First-principles data

DFT-r2SCAN run on Ru2As3 (C2/m) finished: reflectance (450 nm) = 45 %, reflectance (550 nm) = 47 %, reflectance (633 nm) = 49 %, reflectance (650 nm) = 49 %
DFT-r2SCAN run on Pd4Sr2Ge3P (P-4m2) finished: reflectance (450 nm) = 38 %, reflectance (550 nm) = 61 %, reflectance (633 nm) = 68 %, reflectance (650 nm) = 69 %
DFT-r2SCAN run on In3IrSr (P21/m) finished: reflectance (450 nm) = 48 %, reflectance (550 nm) = 55 %, reflectance (633 nm) = 56 %, reflectance (650 nm) = 57 %
DFT-r2SCAN run on Ga2RhSc2 (C2/m) finished: reflectance (450 nm) = 45 %, reflectance (550 nm) = 51 %, reflectance (633 nm) = 58 %, reflectance (650 nm) = 58 %
DFT-r2SCAN run on La2AgAl3 (P63/mmc) finished: reflectance (450 nm) = 59 %, reflectance (550 nm) = 63 %, reflectance (633 nm) = 61 %, reflectance (650 nm) = 61 %
DFT-r2SCAN run on ZnCu2Ca5 (I4/mcm) finished: reflectance (450 nm) = 67 %, reflectance (550 nm) = 71 %, reflectance (633 nm) = 72 %, reflectance (650 nm) = 72 %
DFT-r2SCAN run on SnPt8Sr3 (R3m) finished: reflectance (450 nm) = 54 %, reflectance (550 nm) = 57 %, reflectance (633 nm) = 55 %, reflectance (650 nm) = 54 %
DFT-r2SCAN run on AlSc4N3 (P63/mmc) finished: reflectance (450 nm) = 29 %, reflectance (550 nm) = 31 %, reflectance (633 nm) = 37 %, reflectance (650 nm) = 37 %
DFT-r2SCAN run on AlZnCaSr (F-43m) finished: reflectance (450 nm) = 64 %, reflectance (550 nm) = 59 %, reflectance (633 nm) = 52 %, reflectance (650 nm) = 51 %
DFT-r2SCAN run on B2 YZn (Pm-3m) finished: reflectance (450 nm) = 50 %, reflectance (550 nm) = 49 %, reflectance (633 nm) = 49 %, reflectance (650 nm) = 49 %
DFT-r2SCAN run on SmPd2Al3 (P6/mmm) finished: reflectance (450 nm) = 41 %, reflectance (550 nm) = 37 %, reflectance (633 nm) = 47 %, reflectance (650 nm) = 48 %
DFT-r2SCAN run on Al10Co2Sc (Cmcm) finished: reflectance (450 nm) = 59 %, reflectance (550 nm) = 61 %, reflectance (633 nm) = 62 %, reflectance (650 nm) = 62 %
r2SCAN+rVV10 run on PtRh2Te6 (P-31m) finished: reflectance (450 nm) = 58 %, reflectance (550 nm) = 57 %, reflectance (633 nm) = 56 %, reflectance (650 nm) = 57 %
DFT-r2SCAN run on Ni3Mn (C2/m) finished: reflectance (450 nm) = 54 %, reflectance (550 nm) = 58 %, reflectance (633 nm) = 60 %, reflectance (650 nm) = 61 %
DFT-r2SCAN run on AlPdCa2O6 (P21/c) finished: reflectance (450 nm) = 32 %, reflectance (550 nm) = 26 %, reflectance (633 nm) = 21 %, reflectance (650 nm) = 20 %
DFT-r2SCAN run on Zn10Pd2La (Fmmm) finished: reflectance (450 nm) = 64 %, reflectance (550 nm) = 64 %, reflectance (633 nm) = 67 %, reflectance (650 nm) = 69 %